DFT results

DFT (r2SCAN) run on aluminum diboride (No. 191), (10-11) facet, 14.2 Å film finished: calculated energy gap = 0.00 eV